| compound | space group | method | remark | formation energy [eV/atom] | observed |
|---|---|---|---|---|---|
| tetragonal CHf₂N₂Nb | I4/mmm | PET-OMAD-S (machine-learned potential) | - | -1.53 | - |
| LuScZnIn | I4/mmm | r2SCAN+D3(BJ)-ATM | - | -0.48 | - |
| LiGeP | R3m | r2SCAN+D3(BJ) | - | -0.38 | - |
| triclinic O₁₂Sb₃Sn₂Ta | P1 | DFT-PBEsol | - | -1.68 | - |
| NaAlP2Se3S3 | P1 | r2SCAN+D3(BJ) | - | -0.71 | - |
| hexagonal HfN₆Ta₂Zr₃ | P6̄m2 | DFT-HSE06 | - | -1.56 | - |
| monoclinic AlB₂InN₄ | Pm | PET-MAD-S 1.6 (machine-learned potential) | - | -0.71 | - |
| rhombohedral ordered Cd₀.₈Mg₀.₂Te | R3̄m | optB88-vdW | doubtful: it includes the strain energy of another functional's geometry | -0.40 | - |
| cubic InNbPt | F4̄3m | r2SCAN-L | - | -0.46 | - |
| cubic CaInPbSc | F4̄3m | DFT (LDA) | - | -0.46 | - |
| hexagonal As₂Ca₃P | P6̄2m | DFT-HSE06 | - | -1.21 | - |
| tetragonal aluminum orthoarsenate | I4̄ | DFT-HSE06 | doubtful: it includes the strain energy of another functional's geometry | -2.12 | AlAsO4 (P3121): formation enthalpy = -1431.1 kJ/mol (298.15 K) |